trigonal CaFeTeO6 (space group P312), magnetic ordering: UUD; r²SCAN; magnetization M: 0.07 μ_B/atom
trigonal Ta2TiSiC4 (space group P3m1); OFR2; E_f: -0.14 eV atom⁻¹